DFT results

Within r²SCAN with HSE06 band edges, N on S's site in PrHo3S6 (space group P21/m) (site 2e at 0.39 0.25 0.56) (remark: further charges may be stable; 4f levels left out) is found to have a trap level E$_t$ − E$_v$ (0/−1) of 0.21 eV and a trap depth E$_c$ − E$_t$ (0/−1) of 1.58 eV.
Within DFT-HSE06, a vacancy–indium defect pair (V$_\text{Se}$–In$_\text{Zn}$) in zinc-blende ZnSe (space group No. 216) is found to have a metastable trap level E$_t$ − E$_v$ (0/−1) of 1.93 eV and a metastable trap depth E$_c$ − E$_t$ (0/−1) of 0.48 eV.
Within r²SCAN with HSE06 band edges, chlorine at the sulfur position (Cl$_\text{S}$) in pyrite-type CdS$_2$ (space group No. 205) (at the defect's most favorable μ limit) (remark: further charges may be stable) is found to have a formation energy with the Fermi level at midgap of 0.64 eV.
The (152) surface of Zn5Te4S (space group Imm2) (ending in Zn over Zn3Te4S, from the bulk band edges) was studied in DFT-HSE06, where its CBM depth below vacuum equals 3.6 eV.
A statistically disordered mixed crystal of Ni$_{0.238}$Mg$_{1.762}$Si (space group No. 225) was studied in DFT-r2SCAN (remark: The cell didn't keep the structure that is given, since its atoms moved up to 1.0 Å from their sites, so its values are those of a distorted form), where its average magnitude of the local Ni spin moment (atomic spheres) equals 0.14 μB.
The (010) surface of C24H22Na2O12P4 (space group P-1) (ending in O (out of CO) over H, from the bulk band edges) was studied in DFT-HSE06, where its ionisation energy equals 7.2 eV.
Nitrogen at the oxygen position (N$_\text{O}$) in scheelite-type CaSeO$_4$ (μ$_i$ fixed by the host's decomposition phases) was studied in r²SCAN with HSE06 band edges (remark: further charges may be stable), where its E$_f$(q = +3, E$_F$ = E$_{VBM}$) equals -0.41 eV, its E$_f$(q = +2, E$_F$ = E$_{VBM}$) equals 0.87 eV, its E$_f$(q = +1, E$_F$ = E$_{VBM}$) equals 2.72 eV, its E$_f$(q = 0, E$_F$ = E$_{VBM}$) equals 5.05 eV and its E$_f$(q = -1, E$_F$ = E$_{VBM}$) equals 7.93 eV.
Chlorine at the oxygen position (Cl$_\text{O}$) in Ti$_2$O(PO$_4$)$_2$ (space group No. 2) (lattice site 2i, frac. coords [0.13, 0.78, 0.98]) was studied in DFT-HSE06 (remark: further charges may be stable), where its trap level E$_t$ − E$_v$ (+1/0) equals 3.80 eV and its trap depth E$_c$ − E$_t$ (+1/0) equals 1.00 eV.
An arsenic–arsenic defect pair (As$_\text{Si}$–As$_\text{Si}$) in alpha-quartz SiO$_2$ (space group No. 154) was studied in DFT-HSE06 (remark: the host may rearrange around As_Si–As_Si(0)), where its metastable trap level E$_t$ − E$_v$ (+1/0) equals 2.68 eV, its metastable trap depth E$_c$ − E$_t$ (+1/0) equals 5.10 eV, its metastable trap level E$_t$ − E$_v$ (0/−1) equals 5.46 eV and its metastable trap depth E$_c$ − E$_t$ (0/−1) equals 2.32 eV.
The (001) surface plane of Sr$_2$InTaO$_6$ (space group No. 14) (terminated by 2 O over InTa, from the bulk band edges) was studied in DFT-r2SCAN, where its ionisation energy equals 6.3 eV.
The (331) surface plane of fluorite-type CoF$_2$ (terminated by F over Co) was studied in r²SCAN+U, where its surface energy γ equals 0.7 J m⁻².
A statistically disordered mixed crystal of Sc$_{0.75}$Y$_{0.25}$B$_2$ (space group No. 191) was studied in DFT-r2SCAN, where its mean atomic volume equals 11 Å³ per atom.
Within DFT-r2SCAN, a statistically disordered mixed crystal of Nb$_{1.25}$Ta$_{3.75}$Si$_3$ (space group No. 140) is found to have a mean atomic volume of 16 Å³ per atom.
A silicon–gallium defect pair (Si$_\text{Hf}$–Ga$_\text{Hf}$) in ordered Hf$_{0.5}$Zr$_{0.5}$O$_2$ (space group No. 7) (ordered mixed crystal) was studied in DFT-HSE06 (remark: the host may rearrange around Ga_Hf–Si_Hf(+1)), where its trap level E$_t$ − E$_v$ (+1/0) equals 0.60 eV and its trap depth E$_c$ − E$_t$ (+1/0) equals 4.99 eV.
Within DFT-r2SCAN, the (0001) surface of DyNiP (space group P63/mmc) (ending in half a plane of Dy over Ni) is found to have an electron work function of 2.6 eV.
Within DFT-HSE06, the (010) surface plane of Ba$_4$MgSi$_2$N$_6$ (space group No. 70) (terminated by N over Ba$_4$MgSi$_2$N$_4$, from the bulk band edges) is found to have a CBM depth below vacuum of 0.6 eV.